Computed values

SnSTe in P3m1, no. 156, Te_S^× (site 1 of 2), cell size N_atoms = 24 by PBE+D3(BJ) => near-Fermi-level density of states (DOS, window half-width ≈ 0.4 eV) 0.378 states/eV per atom